crystal	case	functional	remark	IAO partial charge on Si in the ground state [e]
SiO2 on Si0.5Ge0.5(001) strained to Si	Si atom (bonded to 3 O at 1.62 to 1.66 Å and 1 Si at 2.47 Å; 1.3 Å from the defect's centre; 5.6 Å into the amorphous SiO2 from the interface) at an O vacancy (charge 0; 5.6 Å into the amorphous SiO2 from the interface) in a stack	HSE06	one small model of the interface; the alloy is an ordered stand-in	1.42
(001)Si/SiO2 structure (model no. 3)	Si atom (bonded to 3 O at 1.61 to 1.65 Å and 1 Si at 2.53 Å; 1.3 Å from the defect's centre; 5.6 Å into the amorphous SiO2 from the other interface) at an O vacancy (charge 0; 5.6 Å into the amorphous SiO2 from the interface) in a stack	HSE06	one small model of the interface	1.40
Si4O5N2 on Si(001)	Si atom (bonded to 3 O at 1.59 to 1.78 Å and 1 Si at 2.32 Å; 1.7 Å from the defect's centre; 0.9 Å into the amorphous Si4O5N2 from the interface) at an N vacancy (charge +1; 1.9 Å into the amorphous Si4O5N2 from the interface) in a stack	HSE06	one small model of the interface; atoms move off their sites	1.33
nitrided SiO2 on the polar faces of 4H-SiC	Si atom (bonded to 2 O at 1.57 to 1.60 Å, 1 H at 1.64 Å and 1 N at 1.66 Å; 3.0 Å from the defect's centre; 1.4 Å into the amorphous SiO2 from the interface at the Si face (0001) of 4H-SiC) at an O vacancy (charge +1; spin moment 1 μB; 2.0 Å into the amorphous SiO2 from the interface at the Si face (0001) of 4H-SiC) in a stack	HSE06	one small model of the interface; atoms move off their sites; the carrier is trapped on other atoms nearby	1.63
pseudomorphic Si0.5Ge0.5 on Si(001)	Si atom (bonded to 4 Si at 2.35 to 2.63 Å; 2.1 Å from the defect's centre; 1.0 Å into the Si0.5Ge0.5 from the interface) at a Si vacancy (charge -2; 2.1 Å into the Si0.5Ge0.5 from the interface) in a stack	HSE06	one small model of the interface	-0.07